Simulation summary

When Mg4Hf4CuAg3Zn4 (P-43m, cubic) is calculated with PET-OMat-S (machine-learned potential), the isotropic shear modulus μ (Hill approximation) is 41.86 GPa, the VRH Young's modulus is 108.8 GPa, the ω_max(Γ) of the simulation cell is 258.0 cm-1, the alloy formation enthalpy from the F-43m parent compounds MgHfCuZn and MgHfAgZn is 0.190 meV atom⁻¹, the VRH Poisson's ratio is 0.299 and the vL (polycrystal) is 4.150 km/s.
When ScGa2AlO6 (C2/c) is calculated with MACE-MPA-0 (machine-learned potential), the isotropic shear modulus μ (Hill approximation) is 77.51 GPa, the VRH Young's modulus is 200.3 GPa, the VRH Poisson's ratio is 0.292, the vL (polycrystal) is 7.571 km/s, the isotropic aggregate VS is 4.103 km/s and the Debye temperature derived from elastic moduli is 611.3 K.
We ran rVV10 on Te2As2S (R-3m) and found that its isotropic shear modulus μ (Hill approximation) is 22.94 GPa, its VRH Young's modulus is 57.39 GPa, its elastic stiffness coefficient c11 is 97.79 GPa, its elastic stiffness coefficient c12 is 22.64 GPa and its elastic stiffness coefficient c13 is 22.11 GPa.
We ran MACE-MPA-0 (machine-learned potential) on Zr3Ti3GaSb2 (P-62m) and found that its isotropic shear modulus μ (Hill approximation) is 61.48 GPa, its VRH Young's modulus is 157.1 GPa, its elastic stiffness coefficient c11 is 190.8 GPa, its elastic stiffness coefficient c12 is 90.11 GPa, its elastic stiffness coefficient c13 is 84.13 GPa and its elastic stiffness coefficient c33 is 164.1 GPa.
When Mg2Al2Se3Te2 (P-3m1, trigonal) is calculated with rVV10, the isotropic shear modulus μ (Hill approximation) is 18.69 GPa, the VRH Young's modulus is 47.55 GPa, the elastic stiffness coefficient c11 is 76.72 GPa, the elastic stiffness coefficient c12 is 27.55 GPa and the elastic stiffness coefficient c13 is 14.14 GPa.
We ran HSE06 hybrid DFT on Al2InB3P3Sb3 (P31m, trigonal) and found that its isotropic shear modulus μ (Hill approximation) is 60.97 GPa, its VRH Young's modulus is 149.2 GPa, its alloy formation enthalpy from the P3m1 parent compounds InBPSb and AlBPSb is -5.346 meV atom⁻¹, its VRH Poisson's ratio is 0.224, its theoretical Vickers hardness (Hv, empirical model) is 9.207 GPa and its vL (polycrystal) is 6.132 km/s.
When Li2CuTaTe4 (P-42m, tetragonal) is calculated with PET-OMat-S (machine-learned potential), the isotropic shear modulus μ (Hill approximation) is 6.27 GPa, the VRH Young's modulus is 15.74 GPa, the elastic stiffness coefficient c11 is 22.86 GPa, the elastic stiffness coefficient c12 is 0.89 GPa, the elastic stiffness coefficient c13 is 4.07 GPa and the elastic stiffness coefficient c33 is 35.72 GPa.
When K2NaAu3C6 (C2/m, monoclinic) is calculated with PET-OMat-S (machine-learned potential), the isotropic shear modulus μ (Hill approximation) is 15.87 GPa, the VRH Young's modulus is 41.36 GPa, the ω_max(Γ) of the simulation cell is 1987 cm-1, the alloy formation enthalpy from the P4/mmm parent compounds NaAuC2 and KAuC2 is 10.62 meV atom⁻¹, the VRH Poisson's ratio is 0.303 and the vL (polycrystal) is 3.490 km/s.